When the calcium magnesium silicide CaMgSi (space group P4/nmm) is calculated with PET-OMAD-S (machine-learned potential), the minimum optical phonon frequency ω_min at the Γ point (imaginary modes negative) is 141.0 cm^-1.